crystal	symmetry	method	result
Y8NSe3S4	R-3m	DFT (r2SCAN)	formation energy -2.08 eV/atom
AgPaCl₆	C2/m, no. 12	DFT (r2SCAN)	r2SCAN gap without the coupling 1.60 eV